Q: What does rMS-RPBEl give for a (11-20) surface slab of BiHfSbZr (approximately 10 Å thick)?
A: The work function Φ is 3.77 eV.